First-principles data

[rVV10] LuSbO3 (R3m, No. 160): electron band mass = 0.65 mₑ
[GGA-PBEsol] Ge5SSe3Te (R3m, No. 160) (remark: doubtful: it relaxed to a cell whose proportions differ from the given one's by over 8%): electron band mass = 0.14 mₑ
[GGA-PBEsol] CdZn3SeTeS2 (Amm2, No. 38): electron band mass = 0.11 mₑ
[rev-vdW-DF2] Cs3AuBr2 (I4/mmm): electron band mass = 0.49 mₑ